r2SCAN+rVV10, fully quasi-harmonic predicts that Rb2NaYF6 (I4/m, tetragonal) has an orientationally averaged coefficient of linear thermal expansion αL at 300 K from fully quasiharmonic r²SCAN calculations of 36.1 ppm/K. r2SCAN+rVV10, fully quasi-harmonic predicts that Cs2GeF6 (Fm-3m, cubic) has an orientationally averaged coefficient of linear thermal expansion αL at 300 K from fully quasiharmonic r²SCAN calculations of 69.2 ppm/K.